DFT results

Formula	Symmetry	Case	Method	Remark	Result	experiment
SnSi$_{2}$	Imma	+1.5% shear strain between [100] and [001]	WC	-	near-Fermi-level density of states (DOS, window half-width ≈ 0.2 eV) 0.137 states/eV per atom	-
Y2PCl3	P4/mmm	-3% biaxial strain in the (100) plane	PBE	-	near-Fermi-level density of states (DOS, window half-width ≈ 0.2 eV) 0.211 states/eV per atom; strain energy E$_{s}$ 26.12 meV atom⁻¹; average in-plane stress (tensile positive) -5.562 GPa	-
Si$_{2}$CGe	P3m1	-	GFN1-xTB (tight binding)	-	near-Fermi-level density of states (DOS, window half-width ≈ 0.2 eV) 0.060 states/eV per atom	-
barium metal	Im$\bar{3}$m	-	PBEsol	-	near-Fermi-level density of states (DOS, window half-width ≈ 0.2 eV) 1.238 states/eV per atom; mean carrier speed at the Fermi energy 3.655 10⁵ m/s; G$_{H}$ 6.35 GPa; Young's modulus (Voigt–Reuss–Hill average) 15.48 GPa; elastic tensor component C$_{11}$ 12.68 GPa; elastic tensor component C$_{12}$ 7.39 GPa	shear modulus = 4.86 GPa (A2, 298 K), Young's modulus = 12.4 GPa (bcc), C11 = 12.6 GPa (single crystal), C12 = 8 GPa (single crystal)
Al$_{3}$Ag	P$\bar{6}$m2	-	r2SCAN	doubtful	near-Fermi-level density of states (DOS, window half-width ≈ 0.2 eV) 0.418 states/eV per atom; mean carrier speed at the Fermi energy 8.275 10⁵ m/s	-
ReSeTe	P$\bar{6}$m2	-	optB88-vdW	-	near-Fermi-level density of states (DOS, window half-width ≈ 0.2 eV) 0.953 states/eV per atom; elastic tensor component C$_{11}$ 60.01 GPa; elastic tensor component C$_{12}$ 63.92 GPa; elastic tensor component C$_{13}$ 11.81 GPa; elastic tensor component C$_{33}$ 47.14 GPa; elastic tensor component C$_{44}$ 12.91 GPa	-
Ni$_{5}$PtSi$_{3}$	Amm2	-	r2SCAN	doubtful: it relaxed to a cell whose proportions differ from the given one's by over 8%	near-Fermi-level density of states (DOS, window half-width ≈ 0.2 eV) 0.229 states/eV per atom	-
orthorhombic platinum silicide	-	-2.4% biaxial strain in the (001) plane	r2SCAN	doubtful: the k-mesh, or the interpolation on it, may be too coarse	near-Fermi-level density of states (DOS, window half-width ≈ 0.2 eV) 0.216 states/eV per atom	-
CoPdB	Ima2	-	AM05	-	near-Fermi-level density of states (DOS, window half-width ≈ 0.2 eV) 0.958 states/eV per atom; near-E$_{F}$ spin polarization -42.62 %; largest local magnetic moment (spin contribution) 0.638 μB	-
AuInSb$_{2}$	P3m1	-	PW91	-	near-Fermi-level density of states (DOS, window half-width ≈ 0.2 eV) 0.522 states/eV per atom; mean carrier speed at the Fermi energy 6.507 10⁵ m/s	-
PbLi$_{2}$	Fd$\bar{3}$m	on the lattice of Ga2Pb	PBE	-	near-Fermi-level density of states (DOS, window half-width ≈ 0.2 eV) 0.468 states/eV per atom	-
Ru$_{2}$Mo	Fd$\bar{3}$m	-	PBE	-	near-Fermi-level density of states (DOS, window half-width ≈ 0.2 eV) 1.417 states/eV per atom	-
Sb2FeNiS2	Pm	on the lattice of Nb2FeNiS2	PBEsol	doubtful	near-Fermi-level density of states (DOS, window half-width ≈ 0.2 eV) 0.297 states/eV per atom	-
ordered Ni$_{3}$Ge$_{0.5}$Si$_{0.5}$	P4/mmm	-	PBEsol	doubtful	near-Fermi-level density of states (DOS, window half-width ≈ 0.2 eV) 0.464 states/eV per atom	-
TiAgSc$_{2}$N$_{4}$	P$\bar{6}$m2	-0.5% biaxial strain in the (0001) plane	revPBE	-	near-Fermi-level density of states (DOS, window half-width ≈ 0.2 eV) 0.181 states/eV per atom; strain energy E$_{s}$ 0.342 meV atom⁻¹; average in-plane stress (tensile positive) -1.336 GPa	-
hexagonal close-packed lanthanum	-	+3% biaxial strain in the (0001) plane, other dimensions held	revPBE+SOC	-	near-Fermi-level density of states (DOS, window half-width ≈ 0.2 eV) 1.822 states/eV per atom	-